First-principles data

Formula  Symmetry  Theory  Remark  Result
Hf5NbN6 (10-1)  C2/m  r2SCAN  on (10−1), N next to Hf, H to Hf and N  r2SCAN NH3* dissociation barrier 0.85 eV; energy of the NH3 dissociation transition state with the r2SCAN functional -0.258 eV
Ta2Cu  I4/mmm  r2SCAN  -  mean atomic volume 16 Å^3/atom